Simulation summary

| crystal | space group | functional | result |
|---|---|---|---|
| BiN2F3 | P21/m | r²SCAN shifted to the HSE06 gap with spin–orbit coupling | direct absorption onset at α = 1 μm⁻¹ 5.76 eV; calculated absorption onset energy minus bandgap 0.07 eV; direct absorption onset at α = 10 μm⁻¹ 5.76 eV; absorption coefficient at 589 nm from direct transitions 0.00 per μm; ideal solar cell efficiency η (thickness L = 0.5 μm, direct absorption) 0.0 % |
| CsNiH3 | P63/mmc | HSE06 hybrid DFT | calculated direct band gap 3.02 eV |